crystal; space group; system; method; remark; result
Ru2Al3 intermetallic; I4/mmm, No. 139; Mo-for-Ru substitution (Mo_Ru), chemical potentials bounded by the elemental phases or spontaneous vacancy formation, competing compounds not considered; r2SCAN; not checked against measurements; "solution energy (Ru-rich, Mo from bulk Mo) 2.06 eV; solution energy (Al-rich, Mo from bulk Mo) 0.15 eV"
amorphous SnO2; -; one N2 molecule, at one cell's lowest site, centred 1.36 Å from the nearest atom of the undisturbed glass, closest contact N to O 2.38 Å; r²SCAN+rVV10; "not checked against measurements; a learned potential made the glass; bonds of the glass change; for the intact gas, which may also react with the glass"; "solution energy (from the free gas, negative if bound) 1.52 eV; zero-point correction to the solution energy 0.07 eV"
an extra Sn atom in silicon-rich hydrogenated amorphous silicon nitride (SiN:H) with 13% H; -; charge 0, mean over cells' lowest sites; PBEsol on r²SCAN geometries; "not checked against measurements; the glass is a bond-switching model"; "solution energy (against bulk Sn) 1.40 eV; solution energy (against a free Sn atom) -2.17 eV"
amorphous MgSiO3; -; one He atom, at one cell's lowest site, centred 2.64 Å from the nearest atom of the undisturbed glass, closest contact He to O 2.67 Å; r²SCAN+rVV10; "not checked against measurements; a learned potential made the glass"; "solution energy (from the free gas, negative if bound) 0.01 eV; zero-point correction to the solution energy 0.04 eV"